## Zn segregated at the Σ5 (210)[001] symmetric tilt grain boundary in fcc Cu, replacing the least crowded copper atom, one solute atom for every 0.86 nm²
r2SCAN meta-GGA results
remark: this method missed its lab check
segregation energy relative to a substitutional site in bulk Cu (negative = favorable segregation): -0.16 eV